Computed values

We ran LDA on Hf2IrNbO8 in Cmm2 (remark: doubtful: it includes the strain energy of another functional's geometry) and found that its energy of formation is -2.97 eV/atom.
When Ba2TiSnSe6 in Fm-3m is calculated with PBEsol, the energy of formation is -1.12 eV/atom.
When AgNb3Ru4 in I4/mmm is calculated with optB88-vdW, the energy of formation is -0.12 eV/atom.
We ran OFR2 on O6Ti2Zr in Cm and found that its energy of formation is -3.28 eV/atom.
We ran LDA on AsBrCl2 in P1 and found that its energy of formation is -0.80 eV/atom.
We ran r²SCAN on Mg2Zn2S3Se in P3m1 and found that its energy of formation is -1.28 eV/atom.
When GeNNaO in Pmmn is calculated with r²SCAN, the energy of formation is -0.93 eV/atom.
When Li3AgBr4 in I-42m is calculated with PBEsol, the energy of formation is -1.34 eV/atom.
When Ag2SbSc in P4/mmm is calculated with PBEsol, the energy of formation is -0.41 eV/atom.
When CrZrAs2 in P-3m1 is calculated with optPBE-vdW, the energy of formation is -0.63 eV/atom.
When Bi2O8Sr3 in R-3m is calculated with LDA, the energy of formation is -2.04 eV/atom.
We ran SCAN+rVV10 on CuAu-ordered AlCuSe2 and found that its energy of formation is -0.70 eV/atom.